crystal & system & theory & remark & result \\
\hline
adsorbate-free Cu(111) & Ni atom (bonded to 4 C, and to 3 Cu of the surface) of intact adsorbed Ni(CO)4, at a coverage of 1.14/nm² & RPBE ΔSCF on r2SCAN+rVV10 geometries & not checked against measurements; less sure for a transition metal in a compound & shift in Ni 2p3/2 core ionisation energy (binding energy plus adsorbate-free surface work function) relative to nickel attached to 4 C in Ni(CO)$_{4}$ gas -2.79 eV \\
clean NiSi(010) surface (indexed in Pnma with b as the shortest axis) & surface Ni atom (bonded to 4 Si, and to Cl of the adsorbate; 0.2 Å above the adsorbate-free surface's top heavy atom) beside intact adsorbed AlMeCl2, at a coverage of 0.89/nm² & PBEsol ΔSCF on r2SCAN+rVV10 geometries & its lab check passed, but had no case like this; the thin slab distorts; the surface is metastable, as it has a lower form; at best metastable, as a reacted form is lower & Ni 2p3/2 binding energy shift relative to the substrate peak -0.82 eV \\
bare Ni(111) & surface Ni atom (bonded to 9 Ni, and to Mo of the adsorbate; 0.2 Å below the adsorbate-free surface's top heavy atom) beside the adsorbed product of the step MoCl5 → MoCl4* + Cl*, coverage 1.20 per nm² & RPBE ΔSCF on r2SCAN+rVV10 geometries & its lab check passed, but had no case like this; the product may have lower forms; about the mean of a spin-split line & Ni 2p3/2 binding energy shift relative to the substrate peak 0.36 eV \\